Calculated properties

Crystal; Symmetry; Method; Result
Pt₂CuGa₂; P3̄m1; HISS; lowest optical-branch frequency at the BZ center (negative for an imaginary mode) 85.99 cm-1
Sr₂InNbO₆; Fm3̄m; PBEsol; "lowest optical-branch frequency at the BZ center (negative for an imaginary mode) -175.5 cm-1; mean clamped-ion dielectric constant 4.660; long-wavelength index of refraction (isotropic average) 2.159; ne − no 0.000"